MgHgTeSe (Pm) by PET-OMAD-S (machine-learned potential) => atomic volume 30.6 Å³ per atom
tetragonal Mn₃CoAl₄ (P4/mmm), Cd incorporated on the Al sublattice (CdAl) (12-fold site), on 1 of 16 sublattice sites by r2SCAN meta-GGA => DOS within ~0.4 eV of EF 0.486 states/eV per atom, spin polarization ratio near the Fermi energy -31.46 %, cell spin magnetic moment 32.86 μ_B, largest on-site spin moment 3.059 μ_B